Computed values

Within CCSD(T)//ωB97X-D3(BJ), bond breaking in a free SrCl molecule to give neutral Sr and Cl atoms (remark: not checked against measurements) is found to have a BDE at 0 K of 4.16 eV. Within PBE0-D3(BJ)//ωB97X-D3(BJ), the gas-phase dissociation HfF4(PMe3) → HfF4 + PMe3 (remark: not checked against measurements) is found to have a BDE at 0 K of 0.94 eV. Within CCSD(T)//ωB97X-D3(BJ), the gas-phase dissociation BH3(PMe3) → BH2(PMe3) + H (remark: not checked against measurements) is found to have a BDE at 0 K of 3.92 eV. Within r2SCAN-D4//ωB97X-D3(BJ), the gas-phase dissociation CCl2I2 → CClI2 + Cl (remark: not checked against measurements) is found to have a BDE at 0 K of 2.64 eV. the gas-phase dissociation ZnMe(CF3) → Zn(CF3) + CH3 was studied in B2GP-PLYP-D3(BJ)//ωB97X-D3(BJ) (remark: not checked against measurements), where its BDE at 0 K equals 3.10 eV. the gas-phase dissociation SiHBr → SiH + Br was studied in r2SCAN-D4//ωB97X-D3(BJ) (remark: not checked against measurements), where its BDE at 0 K equals 3.78 eV. Within r2SCAN-D4//ωB97X-D3(BJ), the gas-phase dissociation Ge(NHMe)4 → Ge(NHMe)3 + NHMe (remark: not checked against measurements) is found to have a BDE at 0 K of 3.03 eV. vapor-phase Ag(PF3) splitting into one silver atom and PF3 was studied in PBE0-D3(BJ)//ωB97X-D3(BJ) (remark: not checked against measurements), where its BDE at 0 K equals 0.13 eV.